1. Ti4NiPt in P4/mmm: AM05 electronic density of states near the Fermi level (within about 0.4 eV) 0.818 states/eV per atom